Calculated properties

We ran r2SCAN+U, at 300 K with vibrations on tetragonal TiTaO4 (I4_1md) and found that its mean atomic volume at T = 300 K including lattice vibrations from r2SCAN with a Hubbard U correction is 11.50 Å3/atom.
When Y2Co2C3 (P-4m2) is calculated with r²SCAN, the largest local moment is 0.79 Bohr magnetons, the saturation magnetic polarisation J_s is 0.00 T, the magnitude of the spin polarisation of the Fermi-level density of states is 0.00 % and the min(E_non-FM) − E_FM is -16 meV per magnetic atom.